| Compound | System | Method | Remark | Adsorption energy relative to that on the clean surface (positive = destabilized) [eV] |
|---|---|---|---|---|
| HCOOH on Ru(0001) with 0.6 p-cymene nm⁻² preadsorbed | 1.59 nm² cell, cymene: p-cymene | RPBE//rev-vdW-DF2 | the same calculation in rev-vdW-DF2 missed its lab check on clean surfaces; the clean surface's cell may differ in width | 0.12 |